| Compound | Symmetry | Functional | Cell length a [Å] | Cell length c [Å] | Theoretical density [g cm⁻³] | Average distance from each atom to its closest neighbor [Å] | observed |
|---|---|---|---|---|---|---|---|
| hexagonal LaCl3 | P63/m | PBEsol | 7.429 | 4.312 | 3.952 | 2.916 | a = 7.483, c = 4.364 Å (hexagonal), density 3.818 g/cm³ (hexagonal) |